Computed values

compound	space group	case	method	remark	result
Zr₂Y₂O₇	C2/m	T = 300 K	DFT (r2SCAN)	-	a-axis lattice thermal conductivity 5.0 W/mK; κ_lat (b axis) 4.2 W/mK; κL along c 4.0 W/mK
vacancy-ordered double perovskite ZrCs₂Cl₆	-	T = 300 K	r2SCAN+rVV10	-	lattice heat conductivity 0.61 W/mK; isotope-pure lattice thermal conductivity (LTC) 0.62 W/mK; lattice thermal conductivity κL for 100 nm grains 0.52 W/mK; phonon thermal diffusivity Dph 0.47 mm²/s; isochoric heat capacity per unit volume 1.29 MJ/(m³ K); heat-capacity-weighted relative anharmonic linewidth (% of phonon frequency) 6.0
In₄MnAgS₈	R3m	T = 600 K	DFT (r2SCAN)	metallic, and in good metals electrons carry most of the heat; the lattice part leaves out scattering by electrons, so may be too high	lattice heat conductivity 1.2 W/mK; isotope-pure lattice thermal conductivity (LTC) 1.2 W/mK; lattice thermal conductivity κL for 100 nm grains 0.90 W/mK; phonon thermal diffusivity Dph 0.64 mm²/s; isochoric heat capacity per unit volume 1.83 MJ/(m³ K); heat-capacity-weighted relative anharmonic linewidth (% of phonon frequency) 7.6
PtTiO4	I41md	at 600 K	DFT (r2SCAN)	-	a-axis lattice thermal conductivity 6.4 W/mK; κ_lat (b axis) 6.4 W/mK; κL along c 7.0 W/mK
ZnSiN2	I-42d	at 300 K	DFT (r2SCAN)	-	lattice heat conductivity 54 W/mK; isotope-pure lattice thermal conductivity (LTC) 57 W/mK; lattice thermal conductivity κL for 100 nm grains 13 W/mK; phonon thermal diffusivity Dph 21 mm²/s; isochoric heat capacity per unit volume 2.55 MJ/(m³ K); heat-capacity-weighted relative anharmonic linewidth (% of phonon frequency) 0.70
ordered Cd₀.₅Zn₀.₅O	Pna2₁	T = 300 K	DFT (r2SCAN)	-	lattice heat conductivity 8.6 W/mK; isotope-pure lattice thermal conductivity (LTC) 9.0 W/mK; lattice thermal conductivity κL for 100 nm grains 5.3 W/mK; phonon thermal diffusivity Dph 3.5 mm²/s; isochoric heat capacity per unit volume 2.48 MJ/(m³ K); heat-capacity-weighted relative anharmonic linewidth (% of phonon frequency) 1.2
ZrPbSr₂O₆	P2₁/c	T = 300 K	DFT (r2SCAN)	-	lattice heat conductivity 3.9 W/mK; isotope-pure lattice thermal conductivity (LTC) 3.9 W/mK; lattice thermal conductivity κL for 100 nm grains 2.7 W/mK; phonon thermal diffusivity Dph 1.6 mm²/s; isochoric heat capacity per unit volume 2.43 MJ/(m³ K); heat-capacity-weighted relative anharmonic linewidth (% of phonon frequency) 3.1
chalcopyrite SnMgSb₂	-	T = 300 K	r2SCAN+rVV10	-	a-axis lattice thermal conductivity 7.8 W/mK; κ_lat (b axis) 7.8 W/mK; κL along c 7.9 W/mK
Mn₅MgSe₆	C2/m	T = 300 K	DFT (r2SCAN)	-	a-axis lattice thermal conductivity 3.5 W/mK; κ_lat (b axis) 2.9 W/mK; κL along c 3.4 W/mK
Bi₂Ca₂Se₅	P3̄m1	T = 600 K	r2SCAN+rVV10	-	lattice heat conductivity 1.2 W/mK; isotope-pure lattice thermal conductivity (LTC) 1.2 W/mK; lattice thermal conductivity κL for 100 nm grains 1.0 W/mK; phonon thermal diffusivity Dph 0.84 mm²/s; isochoric heat capacity per unit volume 1.48 MJ/(m³ K); heat-capacity-weighted relative anharmonic linewidth (% of phonon frequency) 4.5
GaCuTeSe	I2₁2₁2₁	T = 600 K	r2SCAN+rVV10	-	a-axis lattice thermal conductivity 3.4 W/mK; κ_lat (b axis) 3.4 W/mK; κL along c 3.6 W/mK
CrSnVO6	P42nm	at 600 K	r2SCAN+U	-	a-axis lattice thermal conductivity 4.0 W/mK; κ_lat (b axis) 4.0 W/mK; κL along c 4.3 W/mK
Cu4O3	I41/amd	at 300 K	DFT (r2SCAN)	-	lattice heat conductivity 15 W/mK; isotope-pure lattice thermal conductivity (LTC) 16 W/mK; lattice thermal conductivity κL for 100 nm grains 9.6 W/mK; phonon thermal diffusivity Dph 5.4 mm²/s; isochoric heat capacity per unit volume 2.81 MJ/(m³ K); heat-capacity-weighted relative anharmonic linewidth (% of phonon frequency) 1.1
Cr2S3	P-31c	at 600 K	DFT (r2SCAN)	-	lattice heat conductivity 6.4 W/mK; isotope-pure lattice thermal conductivity (LTC) 6.4 W/mK; lattice thermal conductivity κL for 100 nm grains 4.5 W/mK; phonon thermal diffusivity Dph 2.8 mm²/s; isochoric heat capacity per unit volume 2.31 MJ/(m³ K); heat-capacity-weighted relative anharmonic linewidth (% of phonon frequency) 1.3
CdI2-type CoO₂	-	T = 300 K	r2SCAN+U+rVV10	-	a-axis lattice thermal conductivity 230 W/mK; κ_lat (b axis) 230 W/mK; κL along c 5.7 W/mK
SnMgTe₂	P3m1	T = 300 K	r2SCAN+rVV10	-	a-axis lattice thermal conductivity 2.4 W/mK; κ_lat (b axis) 2.4 W/mK; κL along c 1.4 W/mK
ErS₂	P2₁/c	T = 600 K	DFT (r2SCAN)	-	a-axis lattice thermal conductivity 1.3 W/mK; κ_lat (b axis) 1.4 W/mK; κL along c 1.4 W/mK
SbO₅As	C2/c	T = 300 K	DFT (r2SCAN)	-	lattice heat conductivity 9.5 W/mK; isotope-pure lattice thermal conductivity (LTC) 9.5 W/mK; lattice thermal conductivity κL for 100 nm grains 5.8 W/mK; phonon thermal diffusivity Dph 4.4 mm²/s; isochoric heat capacity per unit volume 2.18 MJ/(m³ K); heat-capacity-weighted relative anharmonic linewidth (% of phonon frequency) 1.6
AlAgSiSe₄	I4̄	T = 300 K	r2SCAN+rVV10	-	lattice heat conductivity 2.2 W/mK; isotope-pure lattice thermal conductivity (LTC) 2.2 W/mK; lattice thermal conductivity κL for 100 nm grains 1.3 W/mK; phonon thermal diffusivity Dph 1.4 mm²/s; isochoric heat capacity per unit volume 1.56 MJ/(m³ K); heat-capacity-weighted relative anharmonic linewidth (% of phonon frequency) 2.0
ZnInON	Pmc21	at 600 K	DFT (r2SCAN)	-	a-axis lattice thermal conductivity 7.7 W/mK; κ_lat (b axis) 6.3 W/mK; κL along c 8.1 W/mK
Ruddlesden-Popper Fe₂Sr₃O₆	-	T = 300 K	r2SCAN+U	-	a-axis lattice thermal conductivity 5.6 W/mK; κ_lat (b axis) 5.6 W/mK; κL along c 4.2 W/mK
RhCa₄O₆	R3̄c	T = 600 K	DFT (r2SCAN)	-	lattice heat conductivity 2.4 W/mK; isotope-pure lattice thermal conductivity (LTC) 2.4 W/mK; lattice thermal conductivity κL for 100 nm grains 2.2 W/mK; phonon thermal diffusivity Dph 0.78 mm²/s; isochoric heat capacity per unit volume 3.12 MJ/(m³ K); heat-capacity-weighted relative anharmonic linewidth (% of phonon frequency) 4.9
CrMnGeO₆	P4₂nm	T = 600 K	r2SCAN+U	-	lattice heat conductivity 11 W/mK; isotope-pure lattice thermal conductivity (LTC) 11 W/mK; lattice thermal conductivity κL for 100 nm grains 8.3 W/mK; phonon thermal diffusivity Dph 2.8 mm²/s; isochoric heat capacity per unit volume 4.00 MJ/(m³ K); heat-capacity-weighted relative anharmonic linewidth (% of phonon frequency) 2.4
CaZn2WN4	Pmn21	at 600 K	DFT (r2SCAN)	-	a-axis lattice thermal conductivity 6.0 W/mK; κ_lat (b axis) 3.8 W/mK; κL along c 4.9 W/mK